Simulation summary

Task: estimate the MS0 result for the orthorhombic GaAgSr₂ (010) surface (Amm2, orthorhombic) (d_slab = 9.1 Å) (remark: doubtful: it includes the strain energy of another functional's geometry).
Answer: surface energy 0.61 J/m2

Q: What does r²SCAN+rVV10 give for a copper-for-nickel substitution in tetragonal ZnNiPt₂ (P4/mmm, tetragonal) (1 in every 8 substituted) (remark: doubtful: it includes the strain energy of another functional's geometry)?
A: The substitution energy is -0.93 eV.

Q: What does r²SCAN+D3(BJ) give for the hexagonal YFrO₂ (112̄0) surface (P6₃/mmc, hexagonal) (d_slab = 7.1 Å)?
A: The ionization energy is 3.12 eV.

Q: What does GGA-PBEsol give for the tetragonal PtFeHf₂Sb₂ (110) surface (I4̄2d, tetragonal) (d_slab = 6.6 Å)?
A: The work function is 4.19 eV.

Task: estimate the GGA-PBEsol result for triclinic TiLi₂K₂S₄ (P1, triclinic).
Answer: volume 23.4 Å³/atom

Q: What does HSE give for the monoclinic ZrY₅Sb₆ (010) surface (C2/m, monoclinic) (d_slab = 12.8 Å) (remark: doubtful: it includes the strain energy of another functional's geometry)?
A: The surface energy is 1.08 J/m2.

Task: estimate the SevenNet-l3i5 (machine-learned potential) result for neutral indium on the platinum site (next to 4 In and 8 Pt) in tetragonal InPt₆W (P4/mmm, tetragonal) (vs. pure elements, 32 atoms/cell).
Answer: formation energy 0.47 eV

Task: estimate the HSE result for the tetragonal CuAgLaGe₂ (100) surface (I4̄m2, tetragonal) (d_slab = 4.3 Å) (remark: doubtful: it includes the strain energy of another functional's geometry).
Answer: surface energy 1.17 J/m2